DFT results

Task: estimate the r²SCAN result for Cm5Nb2O12 in C2/m, monoclinic.
Answer: average electron effective mass 2.20 m0